1. Cs2RbMn3F9 (P63/mmc): PBE+U net moment 0.00 μB/atom
2. Cr4CN3 (Pm-3m), at 7.5 GPa: GGA-PBEsol net moment 0.73 μB/atom
3. FeHg13 (C2/m): r²SCAN net moment 0.21 μB/atom
4. MnRuO3 (R3c), +2% biaxial strain in the (0001) plane: RPBE (remark: doubtful) net moment 0.60 μB/atom
5. WVS2Se2 (P-3m1): LDA net moment 0.09 μB/atom
6. chromium orthoniobate (Cmcm), on the lattice of CrVO4: SCAN net moment 0.50 μB/atom
7. BaCrSb2 (I4/mmm), at 1.5 GPa: WC net moment 0.00 μB/atom
8. vanadium oxymonochloride, 2D sheet: HSEsol net moment 0.67 μB/atom
9. TiVO4 (Imm2): WC net moment 0.17 μB/atom
10. Fe3CoNi3 (Cm): LDA net moment 1.54 μB/atom
11. BaFe2SnO6 (P4/mmm), at 1.5 GPa: LDA+U net moment 0.81 μB/atom
12. VOClBr (Imm2): PBE+D3(BJ) net moment 0.25 μB/atom
13. La2NiSnO6 (P2_1/c): r²SCAN net moment 0.20 μB/atom
14. Cs2LiCoF6 (P-3m1): PBE+U net moment 0.40 μB/atom
15. Na2MgVF7 (Imma): PBE+U net moment 0.18 μB/atom
16. KCoGe3O8 (C2): PBE+U net moment 0.00 μB/atom